Computed values

C1 Hf2 Sn1 (R-3m), neutral vacant carbon site, pure-element reservoirs, 28-atom supercell by MS-PBEl (remark: doubtful: it includes the strain energy of another functional's geometry) -> formation enthalpy 3.05 eV
Ca2Pt3PdAl4 intermetallic (P-4m2), neutral vacant platinum site (4-fold site), pure-element reservoirs, 40-atom supercell by r2SCAN -> formation enthalpy 2.37 eV
Ta2Te3 (tantalum telluride), neutral vacant tantalum site (11-fold site) in a sheet, 30-atom simulation cell, Ta-rich chemical potentials by r2SCAN+SOC (remark: doubtful: it includes the strain energy of another functional's geometry) -> formation enthalpy 1.31 eV
In7GaSe7S (Pm), neutral In vacancy (site 5 of 7), 32-atom cell, from the pure elements by r2SCAN+D4 -> formation enthalpy 2.94 eV
PtNiAl3 (P3m1), neutral Al vacancy (site 6 of 9), 45-atom cell, from the pure elements by PET-OMat-S (machine-learned potential) -> formation enthalpy 2.40 eV
zinc molybdenum oxide (C2/m), neutral krypton interstitial defect, pure-element reservoirs, 24-atom supercell by MS-B86bl (remark: doubtful: it includes the strain energy of another functional's geometry) -> formation enthalpy 3.37 eV
Al1 C2 N2 Nb3 (P3m1), neutral vacant nitrogen site (next to 3 Al and 1 Nb), pure-element reservoirs, 32-atom supercell by rev-vdW-DF2 (remark: doubtful: it includes the strain energy of another functional's geometry) -> formation enthalpy 4.00 eV
Sn3Ge7 (I-4m2), neutral Ge vacancy (site 4 of 4), 30-atom cell, Ge-rich by PBEsol -> formation enthalpy 0.57 eV
Co4PtNi (P6/mmm), neutral Co-on-Pt antisite, 36-atom cell, from the pure elements by PET-OMat-S (machine-learned potential) -> formation enthalpy 0.60 eV
Sr4Bi2O (strontium bismuth oxide) (P21/m), neutral vacant strontium site (site 2 of 3), pure-element reservoirs, 28-atom supercell by vdW-DF-C09 (remark: doubtful: it includes the strain energy of another functional's geometry) -> formation enthalpy 4.00 eV
dicopper telluride (Cmcm), neutral vacant copper site (10-fold site), 36-atom simulation cell, Te-rich chemical potentials by r2SCAN+D3(BJ) -> formation enthalpy 0.44 eV
ScPd5S (P4/mmm), neutral S vacancy, 28-atom cell, from the pure elements by rev-vdW-DF2 (remark: doubtful: it includes the strain energy of another functional's geometry) -> formation enthalpy 1.30 eV
AuAg3 intermetallic (I4/mmm), neutral vacant silver site (site 2 of 2), 32-atom simulation cell, Au-rich chemical potentials by PBEsol -> formation enthalpy 0.94 eV
CdHgZn5Te7 (cadmium mercury zinc telluride) (R3m), neutral mercury-on-zinc antisite (site 1 of 5), pure-element reservoirs, 42-atom supercell by PBEsol -> formation enthalpy 0.51 eV
InGa3S4 (R3m), neutral S interstitial, 32-atom cell, from the pure elements by HSE06+D3(BJ) (remark: doubtful: it includes the strain energy of another functional's geometry) -> formation enthalpy 1.65 eV
ordered W0.75Mo0.25S0.5Te1.5 (Pmm2), neutral vacant tungsten site (site 3 of 3), pure-element reservoirs, 24-atom supercell by HSE06 (remark: doubtful: it includes the strain energy of another functional's geometry) -> formation enthalpy 2.80 eV